Simulation summary

r²SCAN predicts that the sodium gallium germanide NaGaGe (#129) has a crystal density of 4.27 g/cc, an E_compound − E_competing phases of 35 meV per atom, a crystal binding energy relative to isolated atoms of 2.79 eV atom⁻¹ and a D(EF) of 0.17 per eV per atom.